First-principles data

At the HISS level, a strontium-for-hafnium substitution in ordered Hf$_{0.5}$Zr$_{0.5}$O$_{2}$ (space group Pc, no. 7) (net spin 1 μB at charge +1 and 0 μB at charge 0) (remark: the same atoms are lower as another defect; the host also self-traps holes; such values missed their lab check) shows a vertical photoionisation energy for hole release from charge state +1 of 2.74 eV. According to HSE06 at r²SCAN's lattice, a defect pair of an arsenic-for-tellurium substitution and a phosphorus-for-tellurium substitution in sphalerite-type CdTe (charge +2, C1 symmetry, local vibrational mode: the highest of 5 found about its light atoms, mainly a stretch of As-P) (remark: the defect has a further local mode, which wasn't calculated) has an ω$_{harm}$ (64-site cell, 1 k-point) of 340 cm^-1. At the r2SCAN level, an O atom (bonded to 3 In; 3.25 Å from the defect) at an O vacancy (charge 0; the missing O was bonded to 3 In and 1 Zn; nearest metals In at 1.8 Å, In at 2.1 Å, Zn at 2.4 Å, In at 2.4 Å and Ga at 2.9 Å) in amorphous phase of In-Ga-Zn-O with 3:1:1 cation stoichiometry (remark: not checked against measurements; a learned potential made the glass; with the core hole its sign may differ) shows an initial-state chemical shift of the O 1s binding energy from its mean in the defect-free film of 0.21 eV and an O 1s binding energy shift without final-state effects, relative to the same atom in the absence of the defect of 0.44 eV. At the binary-encounter-Bethe (BEB) theory on G0W0 levels//ωB97X-D3(BJ) level, gaseous WHF2 (name: difluorohydridotungsten) (remark: not checked against measurements; a ground state's spin is unsure) shows a maximum total EI cross section of 8.09 Å² and an electron kinetic energy at the ionisation cross-section peak (E$_{peak}$) of 88 eV. According to ωB97X-D3(BJ), gaseous AlMe2(NC4H8)⁺ (doublet, cation of: dimethyl(pyrrolidino)aluminium) has a ZPVE of 5.184 eV. According to r²SCAN+rVV10//rev-vdW-DF2, *CH$_{3}$CHCH$_{2}$ → *CH$_{3}$CHCH + *H on Mo$_{5}$Si$_{3}$(110) (Si-terminated) (remark: the same calculation in rev-vdW-DF2 missed its lab check) has an E$_{TS}$ − E$_{IS}$, with the adsorbed reactant as initial state of 0.77 eV and an apparent activation energy relative to the gas-phase reactant of -0.78 eV. According to r²SCAN-D4//ωB97X-D3(BJ), the gas-phase dissociative ionization e⁻ + Co(CO)(NO)(py) → Co(CO)(py)⁺ + NO + 2 e⁻ (py: pyridine) (remark: not checked against measurements; the double hybrid and the other functionals disagree) has a thermochemical threshold at 0 K of 8.16 eV. At the r2SCAN level, an In atom (bonded to 4 O; to 5 O without the defect; 3.79 Å from the defect) at an O vacancy holding one H (charge +1; as H on metal; the missing O was bonded to 1 In, 1 Ga and 2 Zn; nearest metals Zn at 1.9 Å, Zn at 2.0 Å, Ga at 2.1 Å, In at 2.4 Å and In at 3.3 Å) in amorphous In-Ga-Zn oxide (In:Ga:Zn = 2:3:1) (remark: such values missed their lab check, which had only other elements; a learned potential made the glass) shows a C_Q (e²qQ/h) of ¹¹⁵In of 597 MHz and a quadrupolar asymmetry of 0.18.